Computed values

PBEsol run on 5-atom bismuth cluster on the bare (001) face of β-Mo₂N, lowest flat-lying form finished: shortest Bi-Bi distance in the cluster = 3.16 angstrom, min. distance to a surface nitrogen atom = 2.68 angstrom, cluster charge by Bader (QTAIM) partitioning = -0.53 e, μ_spin(cluster), Hirshfeld = 0.0 μ_B, binding energy of the cluster to the surface, relative to the free cluster in the same frozen geometry (positive if bound) = 15.33 eV